First-principles data

| formula | space group | case | theory | remark | result |
|---|---|---|---|---|---|
| W₁₇TiSe₃₆ | P6̄m2 | - | r²SCAN+rVV10 | - | volume 20.7 Å³ per atom |
| GaPt | P6₃/mmc | - | r²SCAN | - | density 13.04 g/cm³; energy above competing phases -72 meV/atom; cohesive energy 4.97 eV/atom; states at Fermi level 0.23 per eV per atom |
| cubic perovskite SrFeO3 | Pm-3m | double counting: fixed, kelvin: 600 | r²SCAN+DMFT at 600 K with a fixed double counting | - | magnetic ions' share of the states at the poorer edge of the gap by DMFT, taken as 0 if there is no gap or a wide band sets it 0.00 % |
| Sn₂Cu₂La(112) slab | P4/nmm | - | r²SCAN | - | adsorption energy of whole CO2 in r2SCAN -1.09 eV |
| ordered GaSb₀.₇₅As₀.₂₅ | I4̄2m | - | r²SCAN | - | net magnetic moment 0.00 μB per atom |
| Ba4Rh | Cmce | - | r²SCAN | the magnetic order is undecided | net magnetic moment 0.08 μB per atom |
| Sm2V2O7 | Fd-3m | - | r²SCAN+U | 4f moments left out | largest atomic moment 0.86 μB; magnetisation 0.18 T; lead of parallel spins over the best other order 6 meV per magnetic atom |
| Ba₈W₁₆SiO₇₂Te₇ | Cm | - | r²SCAN | - | volume 14.7 Å³ per atom |
| In2GeTe | R-3m | - | r²SCAN+rVV10 | - | formation energy -0.08 eV per atom |
| silver chromium disulfide | R3m | - | r²SCAN | - | magnetisation 0.00 T; lead of parallel spins over the best other order -3 meV per magnetic atom |
| C2/c clinoferrosilite (ferrous metasilicate) | - | - | r²SCAN+U | - | net magnetic moment 0.00 μB per atom |
| Fe₂O₅Te(100) slab | P2₁/c | - | r²SCAN+U | - | surface energy 0.67 J/m² |